Ni7Pt4 (space group P-1) by r²SCAN => worst-axis ρ$_{0λ}$ 10.7 ×10⁻¹⁶ Ω m², degree of spin polarization of the current 52 %
As3 Bi2 Te1 Y6 (space group C2/m, #12) by r²SCAN+rVV10 => worst-axis ρ$_{0λ}$ 46.3 ×10⁻¹⁶ Ω m²
Pd1 Ta1 Ti3 (space group C2/m, #12) by r²SCAN => worst-axis ρ$_{0λ}$ 28.4 ×10⁻¹⁶ Ω m²
Sn1 Yb1 (space group P4/mmm, #123) by r²SCAN => worst-axis ρ$_{0λ}$ 27.0 ×10⁻¹⁶ Ω m²
Sc3NiIr2Al3 (space group P-62m) by r²SCAN => worst-axis ρ$_{0λ}$ 32.3 ×10⁻¹⁶ Ω m²
Ir2ZnSn2 (space group Immm) by r²SCAN => worst-axis ρ$_{0λ}$ 15.4 ×10⁻¹⁶ Ω m²
Ag2 Au4 Pd1 (space group Cmmm, #65) by r²SCAN => worst-axis ρ$_{0λ}$ 11.9 ×10⁻¹⁶ Ω m²
Cu4 Ga2 Y3 (space group C2/m, #12) by r²SCAN => worst-axis ρ$_{0λ}$ 20.2 ×10⁻¹⁶ Ω m²